Calculated properties

Th2Cu2In in P4/mbm by DFT (r2SCAN) -> calculated band gap 0.00 eV
cesium aluminum molybdate (CsAlMo2O8) in P-3m1, No. 164 by DD-r2SCANH with spin-orbit coupling -> excess of the least direct gap over the band gap by DD-r2SCANH 0.00 eV